Compound & Space group & Method & Result \\
\hline
GdY$_3$V$_4$O$_{16}$ & C222, orthorhombic & HSE06 & theoretical band-gap energy 4.48 eV \\
TaMoN & P4/nmm, tetragonal & r²SCAN+DMFT at 600 K, paramagnetic & DMFT quasiparticle mass enhancement m*/m$_b$ 1.04; PM-state E$_{gap}$ (DMFT) 0.0 eV \\
LiCN & Pnma, orthorhombic & r2SCAN & magnetic moment per atom 0.00 Bohr magnetons per atom \\
CsMo$_3$Se$_3$ & P6$_3$/m, hexagonal & r2SCAN & theoretical band-gap energy 0.00 eV \\